* RhCo3Al4 [P4/mmm, no. 123], neutral aluminum antisite on the rhodium site, 32 atoms/cell: DFT (r2SCAN) (remark: doubtful) displacement d_max of the most displaced host atom 0.079 angstrom
* Hf3Zr2Se10, sheet: HSEsol conduction band minimum below the vacuum level 4.98 eV
* Ba2SeH2 (10-11) surface [P-3m1, no. 164], d_slab = 10.4 Å: hybrid DFT (HSE06) conduction band minimum below the vacuum level 0.67 eV
* ScTeI [Pmmn, no. 59], 2D sheet, thickness of 2 layers: PET-MAD-S 1.6+D3(BJ) (machine-learned potential) cleavage energy 0.25 J/m2
* Nb4CrN5 (001) surface [I4/m, no. 87], d_slab = 8.6 Å: optPBE-vdW net spin moment 0.30 μ_B/atom
* MgCdZn3Te5 [Imm2, no. 44]: hybrid DFT (HSE06) average volume per atom 31.1 Å³/atom
* Fe7Co [P4/mmm, no. 123], aluminum dopant on an iron site (site 1 of 4), 1 of 28 replaced: PBEsol+DMFT largest local d moment surviving at long times in the paramagnet 1.802 μB, largest equal-time local magnetic moment of any d shell 2.356 μB
* Hf3GeO8 [P2/m, no. 10], neutral hydrogen at an interstitial site, 24-atom supercell, referenced to the pure elements: DFT (PBEsol) ΔE_f 1.04 eV